First-principles data

With DFT-PBE, we obtain for Cd$_5$HgTe$_6$ (No. 12) (pressurized to 1 GPa) a maximum first-shell Te–neighbour separation r$_{max}$ of 3.147 Å and a relative volume change of -3.966 %.
With DFT (r2SCAN), we obtain for SSe$_2$Te$_2$Zn$_5$ (No. 44) (-1.6% uniaxial strain parallel to [100]) a maximum first-shell Te–neighbour separation r$_{max}$ of 2.604 Å and a mean ε$_{trans}$ of 0.450 %.
With DFT-PBE, we obtain for SeTe$_2$Zn$_3$ (No. 36) (+4.5% (001) biaxial strain) a maximum first-shell Te–neighbour separation r$_{max}$ of 2.752 Å and a perpendicular strain ε$_⊥$ along the (001) normal of -2.199 %.
With PBE+D3(BJ), we obtain for SbTe$_4$V (No. 31) a maximum first-shell Te–neighbour separation r$_{max}$ of 3.328 Å.